Within BSE on r²SCAN, BeHg3S4 (I-42m, #121) is found to have a beryllium K-edge XANES linear dichroic signal of 2.25 Mb and a Bethe-Salpeter exciton binding energy E_b of the first Be 1s absorption peak of -1.3 eV.